Calculated properties

- the reaction SiHBr3* → SiHBr2* + Br* on Mo(110): harmonic transition-state theory on RPBE//rev-vdW-DF2 (remark: it probably has a faster way to split) log10 of the reverse reaction rate per site in s⁻¹ at unit coverages and 300 °C -9.9, base-10 logarithm of the reactive sticking coefficient at 300 °C -7.2
- iodine loss from adsorbed SiH2I2 (SiH2I2* → SiH2I* + I*) on the Si/Ti-terminated C54-TiSi2(131) slab with bulk axes a < b < c: harmonic transition-state theory on RPBE//rev-vdW-DF2 (remark: it probably has a faster way to split) log10 of the reverse reaction rate per site in s⁻¹ at unit coverages and 300 °C 1.5, base-10 logarithm of the reactive sticking coefficient at 300 °C 0.0
- the reaction RuO3(OH)* + H* → RuO3* + H2O* on Ru(10-11): harmonic transition-state theory on optB88-vdW//rev-vdW-DF2 (remark: the same calculation in rev-vdW-DF2 missed its lab check on barriers; the saddle is only one stage's, and another may be higher; the barrier may be far too high, as the path may not begin at the reactant's lowest pose; the path may not begin at the reactant's pose; DFT didn't follow the whole path) log10 of the reverse reaction rate per site in s⁻¹ at unit coverages and 300 °C 9.3
- Br atom transfer from adsorbed SiBrCl to the Si-terminated (112) surface of tetragonal MoSi2, leaving SiCl*: harmonic transition-state theory on rev-vdW-DF2 (remark: this method missed its lab check on barriers; the surface itself rearranges) log10 of the reverse reaction rate per site in s⁻¹ at unit coverages and 300 °C 8.1
- reaction Rh(MeCp)(chd)* + O* → Rh(cyclo[CH2CHCHCHCHCH])(MeCp)* + OH* on Rh(211), chd: 1,3-cyclohexadiene: harmonic transition-state theory on RPBE//rev-vdW-DF2 (remark: a bond is so stretched that an adsorbate may be little more than its pieces) log10 of the reverse reaction rate per site in s⁻¹ at unit coverages and 300 °C -12.9
- the reaction Cu(CH3N(CH3)CH2C(CH3)O)(dmap)* → Cu(dmap)* + CH3N(CH3)CH2C(CH3)O* on Al-terminated θ-CuAl2(001), dmap: 1-dimethylamino-2-propoxide: harmonic transition-state theory on r2SCAN+rVV10//rev-vdW-DF2 (remark: the same calculation in rev-vdW-DF2 missed its lab check on barriers; an earlier saddle may be higher) log10 of the reverse reaction rate per site in s⁻¹ at unit coverages and 300 °C 0.0